When a Sn atom (bonded to 3 Co of the surface) of reacted SnCl4 (split into Sn (on Co) and 4 × Cl (on Co)) on bare Co(0001) (coverage 1.19 per nm²) is calculated with RPBE ΔSCF on r2SCAN+rVV10 geometries (remark: its lab check passed, but had no case like this; its calibration, in a metal, may not carry over; other products may be lower), the BE(Sn 3d5/2) relative to the Fermi edge with single-line experimental calibration is 484.75 eV.